{"formula": "monoclinic K₃LaY₂Se₆", "sg": "C2/m, no. 12", "xc": "r2SCAN+rVV10", "effective mass of electrons along the crystallographic b axis [m₀]": 0.54, "effective electron mass at 3° to the a direction [m₀]": 0.55, "effective electron mass at 3° to the ab-plane normal [m₀]": 0.73}
{"formula": "orthorhombic C₇H₉Br₄NTi", "sg": "Aea2, no. 41", "xc": "r2SCAN+rVV10", "effective mass of electrons along the crystallographic a axis [m₀]": 16, "effective mass of electrons along the crystallographic b axis [m₀]": 38}
{"formula": "triclinic C₁₅H₆BrF₄N", "sg": "P1̄, no. 2", "xc": "r2SCAN+rVV10", "effective electron mass at 12° to the c direction [m₀]": 0.98, "electron effective mass at 15° from the b axis [m₀]": 7.4, "mn* at 9° to the bc-plane normal [m₀]": 36}
{"formula": "rhombohedral As₂S₃", "sg": "R3̄m, no. 166", "xc": "r2SCAN+rVV10", "mn* parallel to the (001) plane [m₀]": 0.20, "effective electron mass in the c direction [m₀]": 3.2}